ordered AlP0.5Sb0.5 in No. 156, -1.5% uniaxial strain along [11-20] by PET-OMat-S (machine-learned potential) → energy relative to the unstrained cell 1.617 meV/atom, uniaxial stress, positive in tension -1.379 GPa
VB2 in R-3m, +0.8% uniaxial strain along [0001] by PBEsol → density of states within about 0.2 eV of the Fermi level 0.195 states/eV per atom, energy relative to the unstrained cell 1.004 meV/atom, uniaxial stress, positive in tension 4.670 GPa
HgInF5 in No. 63 by PET-MAD-S 1.6 (machine-learned potential) → volume 14 Å³ per atom
Sr2MgAlIn2 in No. 8 by r2SCAN → formation energy -0.4 eV per atom
Mg2YAg in No. 216 by optPBE-vdW → density of states within about 0.2 eV of the Fermi level 0.639 states/eV per atom, mean Fermi velocity 4.207 10⁵ m/s, shear modulus (Hill average) 21.21 GPa, Young's modulus (Hill average) 55.92 GPa, elastic constant C11 65.46 GPa, elastic constant C12 44.18 GPa
ordered AlAs0.5Sb0.5 in No. 122 by HSE06 → calculated band gap 1.8 eV
BaLaPd2As2 in No. 164 by SCAN → density of states within about 0.2 eV of the Fermi level 0.255 states/eV per atom
MgSe2 in No. 12 by PBEsol → lowest optical phonon at the zone centre (negative if imaginary) 104.2 cm⁻¹